| formula | symmetry | case | method | remark | result |
|---|---|---|---|---|---|
| ordered Mg0.5Zn0.5Te | Cm, No. 8 | CB electrons | HSE06 with spin–orbit coupling | - | highest power factor over relaxation time (with a coefficient of at least 100 microvolt per K, 300 K) 1.6 ×10¹⁰ W/(m K² s); highest power factor over relaxation time (with a coefficient of at least 100 microvolt per K, 600 K) 10 ×10¹⁰ W/(m K² s) |
| alpha-gold monoselenide | C2/m, No. 12 | CB electrons | HSE06 with spin–orbit coupling | - | highest power factor over relaxation time (300 K) 5.3 ×10¹⁰ W/(m K² s); highest power factor over relaxation time (600 K) 16 ×10¹⁰ W/(m K² s); highest power factor over relaxation time (900 K) 28 ×10¹⁰ W/(m K² s) |
| C5H12CuIN2S | P-1, No. 2 | hole transport | r2SCAN with spin–orbit coupling | The holes are so heavy that they may hop rather than move in bands, which the calculation assumes | highest power factor over relaxation time (300 K) 7.2 ×10¹⁰ W/(m K² s); highest power factor over relaxation time (600 K) 13 ×10¹⁰ W/(m K² s); highest power factor over relaxation time (900 K) 14 ×10¹⁰ W/(m K² s) |
| NaClO3 | P213 | electrons | r2SCAN with spin–orbit coupling | The electrons are so heavy that they may hop rather than move in bands, which the calculation assumes | highest power factor over relaxation time (300 K) 13 ×10¹⁰ W/(m K² s); highest power factor over relaxation time (600 K) 13 ×10¹⁰ W/(m K² s); highest power factor over relaxation time (900 K) 13 ×10¹⁰ W/(m K² s) |